Calculated properties

Within r2SCAN meta-GGA, grain-boundary F in fcc Cu, S11 (113)[1-10] symmetric tilt boundary (one solute atom per 0.85 nm²) (remark: not checked against measurements) is found to have an E(solute at its as-cleaved free-surface site) − E(solute on a substitutional site in bulk Cu) of -2.08 eV.